crystal & functional & calculated lower sheet's gap [eV] & calculated upper sheet's gap [eV] \\
\hline
1L-PbO/1L-GaSe & HSE06 with r²SCAN's spin-orbit shift & 2.98 & 3.56 \\
PtS2 on HgI2 & HSE06 with r²SCAN's spin-orbit shift & 2.56 & 2.62 \\